Computed values

rev-vdW-DF2 gives a single Au adatom on θ-TaN(0001), with a full layer of NH in the places of the next N (remark: an idealized termination) a nearest H neighbor distance at the minimum-energy binding site of 2.27 Å, a had at the global-minimum site (zero at the clean surface's outermost atom) of 1.76 Å, a Bader charge at the most stable site of -0.48 e and an unsigned Hirshfeld spin moment of the adatom in its ground-state adsorption site of 0.00 μB. r2SCAN+rVV10 gives an isolated Cu atom on H–Si(111) with one H bonded to every outermost Si atom a dTS(ad–H), shortest, lowest-barrier hop of 1.68 Å, a height above the topmost atom of the clean surface at the saddle point of the lowest-barrier hop of -0.29 Å, a QTAIM (Bader) charge at the saddle point of the lowest-barrier hop of 0.35 e and an absolute Hirshfeld spin moment of the adatom at the saddle point of the easiest hop of 0.03 μB.